Q: What does r²SCAN+rVV10//rev-vdW-DF2 give for the conversion of surface-bound Al(CH3)3Cl and RuCl(CO)3 into surface-bound Ru(CH3)Cl(CO)3 and Al(CH3)2Cl on Ru(0001) (remark: the same calculation in rev-vdW-DF2 missed its lab check; a bond is so stretched that an adsorbate may be little more than its pieces; close to its periodic image, so may depend on the cell's size; the barrier may be far too high, as the path may not begin at the reactant's lowest pose; the path may not begin at the reactant's pose; only an estimate, as no saddle converged)?
A: The Ea relative to separately adsorbed reactants is 2.60 eV.

Q: What does optB88-vdW//rev-vdW-DF2 give for CH3NC(CH3)(O)NCH3* + O* → CH3NC(CH3)(O)NCH2* + OH* on Co(0001) (remark: the same calculation in rev-vdW-DF2 missed its lab check)?
A: The Ea relative to separately adsorbed reactants is 1.35 eV.

Q: What does rev-vdW-DF2 give for the reaction SiN(CH3)2* + H* → HN(CH3)2* + Si* on Si-terminated Mo5Si3(110) (remark: this method missed its lab check; the saddle is only one stage's, and another may be higher; DFT didn't follow the whole path)?
A: The Ea relative to separately adsorbed reactants is 1.97 eV.

Task: estimate the optB88-vdW//rev-vdW-DF2 result for TiI4(ads) + AlH3(ads) → AlH3I(ads) + TiI3(ads) on Al-terminated γ-TiAl(110) (remark: the same calculation in rev-vdW-DF2 missed its lab check; an adsorbed state has a lower form, perhaps behind a barrier; only an estimate, as no saddle converged; further bonds break past the saddle).
Answer: Ea relative to separately adsorbed reactants 0.00 eV

Task: estimate the RPBE//rev-vdW-DF2 result for MoBr4* + Al* → MoBr3* + AlBr* on Mo(110) (remark: close to its periodic image, so may depend on the cell's size; a reactant or product has no intact minimum; further bonds break past the saddle).
Answer: Ea relative to separately adsorbed reactants 0.45 eV

Task: estimate the r²SCAN+rVV10//rev-vdW-DF2 result for the reaction TaF2* + H* → TaF* + HF* on Si-terminated TaSi2(10-12) (remark: the same calculation in rev-vdW-DF2 missed its lab check; the saddle is only one stage's, and another may be higher; DFT didn't follow the whole path).
Answer: Ea relative to separately adsorbed reactants 1.63 eV

Task: estimate the rev-vdW-DF2 result for the Langmuir–Hinshelwood step cyclo[CCHCHCHCHCH](a) + O(a) → cyclo[CCCHCHCHCH](a) + OH(a) over Ir(111) (remark: this method missed its lab check).
Answer: Ea relative to separately adsorbed reactants 1.55 eV

Task: estimate the optB88-vdW//rev-vdW-DF2 result for NH3* + F* → NH2* + HF* on W(110) (remark: the same calculation in rev-vdW-DF2 missed its lab check; a lower minimum lies just before the saddle).
Answer: Ea relative to separately adsorbed reactants 1.09 eV

Task: estimate the RPBE//rev-vdW-DF2 result for the reaction Si2H6* + Cl* → SiH3SiH2* + HCl* on Sc/Si-terminated ScSi(010) (axes c < a < b) (remark: the program warned about an electronic state; a reactant or product has no intact minimum).
Answer: Ea relative to separately adsorbed reactants 2.76 eV

Task: estimate the r²SCAN+rVV10//rev-vdW-DF2 result for the reaction Cu(Cp)* + O* → Cu* + cyclo[CH(O)CHCHCHCH]* on Cu(111) (remark: the same calculation in rev-vdW-DF2 missed its lab check; the saddle is only one stage's, and another may be higher; DFT didn't follow the whole path).
Answer: Ea relative to separately adsorbed reactants 1.27 eV

Task: estimate the RPBE//rev-vdW-DF2 result for the reaction H2* + O* → OH* + H* on Mo/N-terminated β-Mo2N(001).
Answer: Ea relative to separately adsorbed reactants 0.54 eV

Q: What does rev-vdW-DF2 give for the reaction SiF* + H* → HF* + Si* on Si-terminated C54-TiSi2(111) (remark: this method missed its lab check; a lower path, on which other bonds change too, may exist)?
A: The Ea relative to separately adsorbed reactants is 1.75 eV.

Q: What does r²SCAN+rVV10//rev-vdW-DF2 give for the Langmuir–Hinshelwood step cyclo[C(CHCH2)CHCHCHCH](a) + O(a) → cyclo[C(CHCH)CHCHCHCH](a) + OH(a) over Rh(111) (remark: the same calculation in rev-vdW-DF2 missed its lab check; the slab's lower magnetic state isn't used)?
A: The Ea relative to separately adsorbed reactants is 1.54 eV.

Q: What does rev-vdW-DF2 give for *N2H4 + *Cl → *NH2NH + *HCl on the mixed Hf/N-terminated HfN(100) surface (remark: this method missed its lab check; the program warned about an electronic state; freeing the products takes more than this barrier; probably too high; only an estimate, as no saddle converged; a reactant or product has no intact minimum)?
A: The Ea relative to separately adsorbed reactants is 1.72 eV.

Q: What does rev-vdW-DF2 give for the reaction Ti(N(CH3)2)2* + H* → Ti(N(CH3)2)* + HN(CH3)2* on Si-terminated TiSi(210) (axes b < c < a) (remark: this method missed its lab check; a lower minimum lies just before the saddle; only an estimate, as no saddle converged)?
A: The Ea relative to separately adsorbed reactants is 1.33 eV.

Task: estimate the r²SCAN+rVV10//rev-vdW-DF2 result for the surface reaction Co(CH2CHCH2)* + H* = Co* + CH3CHCH2* on the Co/Si-terminated (100) facet of CoSi (remark: the same calculation in rev-vdW-DF2 missed its lab check; the energy of spin polarization is rev-vdW-DF2's; may be too high, as its change with spin is borrowed; the saddle is only one stage's, and another may be higher; DFT didn't follow the whole path; the saddle is mainly another motion than the bond's breaking; the slab's lower magnetic state isn't used).
Answer: Ea relative to separately adsorbed reactants 1.16 eV